Computed values

compound; symmetry; system; method; remark; result; expt.
SnWO5; Pm; -; r²SCAN; doubtful; hole mass (harmonic mean over directions) 2.148 m_e; -
Na2Cd3Te4; P-43m; -; PBE+D3(BJ); without LO-TO splitting; highest zone-center phonon 231 cm⁻¹; -
monoclinic MgCoO2; Cm; +1% biaxial strain in the (100) plane; rigid-ion Morse (force field); -; "energy relative to the unstrained cell 0.895 meV/atom; mean in-plane stress, positive in tension 1.206 GPa"; -
orthorhombic NbHfO4; Cmmm; -; MACE-MPA-0 (machine-learned potential); -; volume 12.6 Å³ per atom; -
orthorhombic TiGeSi; F222; -0.5% biaxial strain in the (001) plane; PBEsol; -; volume 14.5 Å³ per atom; -
tetragonal AgZn; P4/mmm; +4.5% shear strain between [110] and [001]; PBEsol; -; calculated band gap 0.00 eV; unstrained AgZn (phase not stated): band gap = 0 eV (metallic, no gap)
trigonal TiSiC2; P3m1; -; PBEsol; doubtful; electron effective mass 0.89 electron masses; -
Ni5Au7AgSn3; Amm2; -; PBEsol; -; "lattice constant a 9.030 Å; lattice constant b 5.621 Å; lattice constant c 9.958 Å; density 14.04 g/cm³; mean distance to the nearest neighbour 2.651 Å"; -
hexagonal HfC; P6_3mc; -; PBE; doubtful; static dielectric constant 21.1; -
tetragonal Ba3ZrHf2O9; P4/mmm; -; r²SCAN; -; volume 14.7 Å³ per atom; -
L12 Pt3Sn; -; -; PBEsol; -; "elastic constant C44 80.65 GPa; Poisson's ratio (Hill average) 0.363; longitudinal speed of sound in a polycrystal 4.233 km/s; transverse speed of sound in a polycrystal 1.963 km/s; elastic Debye temperature 261.1 K"; -
tetragonal RbK2Mn2F7; I4/mmm; +1.5% biaxial strain in the (001) plane; PBE; "not the ground state; doubtful"; hole mass (harmonic mean over directions) 1.649 m_e; -
tetragonal Li2CdSiTe4; I-4; +6.75% shear strain between [100] and [001]; r²SCAN; -; calculated smallest direct gap 2.031 eV; -
InS; -; sheet, +1.6% uniaxial strain in its plane, at right angles to a shortest lattice vector, other dimensions held; r²SCAN+D4; -; electron affinity 4.58 eV; -
tetragonal MnFeCo2Pt2Ni2; P4/mmm; +2.4% biaxial strain in the (001) plane; PBE; -; volume 12.8 Å³ per atom; -
tetragonal NiRu; P4/mmm; -; PBEsol; -; volume 11.9 Å³ per atom; -